Calculated properties

With HSE06 on r²SCAN geometries, we obtain for an O atom (bonded to 1 In and 2 Ga; to 1 In, 2 Ga and 1 Zn without the defect; 3.42 Å from the defect) at an O vacancy (charge 0; the missing O was bonded to 2 In and 1 Ga; nearest metals Ga at 1.2 Å, In at 1.8 Å, In at 2.6 Å, Ga at 3.3 Å and Zn at 3.6 Å) in low-density non-crystalline InGaZnO4 (mass density 5.53 g/cm³) (remark: such values missed their lab check; a learned potential made the glass) a ¹⁷O quadrupole coupling C_Q (eQV_zz/h) of 6.14 MHz.